cubic YbHg(100) on tetragonal Cu₂ZnGeS₄(001) / r2SCAN+rVV10 (remark: this method failed a lab check: work of separation) / interfacial work of separation: 2.44 J m⁻²
CuAu-I-type MnPt(001) on cubic CaSe(100) / r2SCAN+rVV10 (remark: this method failed a lab check: work of separation) / interfacial work of separation: 1.36 J m⁻²
trigonal Ta₂C(01-11) on B32 LiGa(110) / r2SCAN+rVV10 / interfacial work of separation: 2.21 J m⁻² / shortest nearest-neighbour distance across the interface: 2.04 Å / contact potential difference Φ(film) − Φ(substrate): 0.484 eV
hexagonal Zr₅Si₃(0001) on fcc Cu(100) / r2SCAN+rVV10 / interfacial work of separation: 3.51 J m⁻² / shortest nearest-neighbour distance across the interface: 2.29 Å / contact potential difference Φ(film) − Φ(substrate): -1.76 eV
tetragonal BaZrN₂(001) on cubic BaSnO₃(100) / r2SCAN+rVV10 / interfacial work of separation: 3.44 J m⁻² / shortest nearest-neighbour distance across the interface: 2.15 Å / dipole potential step across the interface: -2.67 eV
tetragonal Pb₂ZrTiO₆(100) [perovskite (110)] on tetragonal SnO₂(100) / r2SCAN+rVV10 / interfacial work of separation: 2.33 J m⁻² / shortest nearest-neighbour distance across the interface: 2.03 Å / dipole potential step across the interface: -1.64 eV
orthorhombic perovskite BaTiO₃(100) on orthorhombic Cs₂Se₃(010) / r2SCAN+rVV10 / interfacial work of separation: 0.692 J m⁻² / shortest nearest-neighbour distance across the interface: 2.78 Å / dipole potential step across the interface: 2.08 eV
hexagonal LiO(10-12) on tetragonal SnO₂(100) / r2SCAN+rVV10 / interfacial work of separation: 1.92 J m⁻² / shortest nearest-neighbour distance across the interface: 1.81 Å / dipole potential step across the interface: -2.26 eV
cubic InSb(110) on tetragonal ZnSnP₂(110) / r2SCAN+rVV10 / interfacial work of separation: 0.834 J m⁻² / shortest nearest-neighbour distance across the interface: 2.54 Å / dipole potential step across the interface: -0.618 eV
Pm-3m NiAl(110) on Ia-3 In2O3(110) / r2SCAN+rVV10 (remark: this method failed a lab check: work of separation) / interfacial work of separation: 2.15 J m⁻²
cubic HoTl(110) on body-centered cubic W(110) / r2SCAN+rVV10 / interfacial work of separation: 3.37 J m⁻² / shortest nearest-neighbour distance across the interface: 2.90 Å / contact potential difference Φ(film) − Φ(substrate): -1.08 eV
yellow TlI(010) on cubic Si(100), fit 3 / r2SCAN+rVV10 / interfacial work of separation: 0.646 J m⁻² / shortest nearest-neighbour distance across the interface: 2.55 Å / dipole potential step across the interface: -0.827 eV
P63/mmc Ti2AlN(0001) on Aem2 Bi2TeO5(100) / r2SCAN+rVV10 (remark: this method failed a lab check: work of separation) / interfacial work of separation: 3.80 J m⁻²
trigonal CaI₂(0001) on trigonal ZrSe₂(0001) / r2SCAN+rVV10 / interfacial work of separation: 0.191 J m⁻² / shortest nearest-neighbour distance across the interface: 3.66 Å / dipole potential step across the interface: -0.0842 eV
face-centered cubic Pt(111) on cubic YIr₂(111) / r2SCAN+rVV10 / interfacial work of separation: 4.70 J m⁻² / shortest nearest-neighbour distance across the interface: 2.65 Å / contact potential difference Φ(film) − Φ(substrate): 1.96 eV
cubic PdCu₃(110) on orthorhombic NiSi(111) / r2SCAN+rVV10 / interfacial work of separation: 3.74 J m⁻² / shortest nearest-neighbour distance across the interface: 2.30 Å / contact potential difference Φ(film) − Φ(substrate): -0.0813 eV